Simulation summary

HSE06 ΔSCF on r2SCAN+rVV10 geometries run on bare a-Al₂O₃, O atom (bonded to 2 H, and to Al of the surface; donating an H bond to O) of intact adsorbed H2O, areal coverage of 0.90 per square nanometer (remark: one small patch, and a learned potential made the glass; at best metastable, as a reacted form is lower) finished: O 1s core-level binding energy (CLBE, from the surface's pre-adsorption vacuum level, aligned to one measured peak) = 540.03 eV, O 1s CLS relative to the substrate component = 3.21 eV
r2SCAN ΔSCF on r2SCAN+rVV10 geometries run on amorphous SiO₂ after drying, with 1.4 free OH/nm² and exposed, strained Si centers, surface O atom (bonded to 3 Si; 3.7 Å below the adsorbate-free surface's top heavy atom) beside reacted CO2 (inserted into a surface Si-O bond), areal coverage of 0.69 per square nanometer (remark: its lab check passed, but had no case like this; one small patch, and a learned potential made the glass; the surface is metastable, as it has a lower form; other products may be lower) finished: O 1s core-level binding energy (CLBE, from the surface's pre-adsorption vacuum level, aligned to one measured peak) = 539.04 eV, O 1s CLS relative to the substrate component = 0.87 eV, initial-state term of ΔEB(O 1s) relative to the substrate line = 1.35 eV, O 1s final-state shift vs. the substrate line = -0.48 eV
r2SCAN ΔSCF on r2SCAN+rVV10 geometries run on bare monoclinic HfO2(-111), surface O atom (bonded to H and 2 Hf; 0.1 Å above the adsorbate-free surface's top heavy atom) beside reacted acetic acid (split into C2H3O2 (on Hf) and H (on O)), coverage 0.76 per nm² (remark: its lab check passed, but had no case like this; other products may be lower) finished: O 1s core-level binding energy (CLBE, from the surface's pre-adsorption vacuum level, aligned to one measured peak) = 537.23 eV, O 1s CLS relative to the substrate component = 1.75 eV, initial-state term of ΔEB(O 1s) relative to the substrate line = 0.52 eV, O 1s final-state shift vs. the substrate line = 1.23 eV